Simulation summary

| Formula | Space group | System | Functional | In-Pt distance (in the most stable configuration found) [Å] |
|---|---|---|---|---|
| Cu | Fm-3m | In-Pt pair (In on Cu's site and Pt on Cu's site), 108-site supercell | r2SCAN meta-GGA | 2.66 |